According to GGA-PBEsol, monoclinic AuAsO4 (C2/c) (remark: doubtful: it relaxed to a cell whose proportions differ from the given one's by over 8%) has a cell volume per atom of 15.7 Å³ per atom.
At the r²SCAN level, trigonal ordered Mg0.5Zn0.5S (P3m1) ([1-100] axis strained uniaxially by +2%) shows a mean ε_trans of -0.621 %.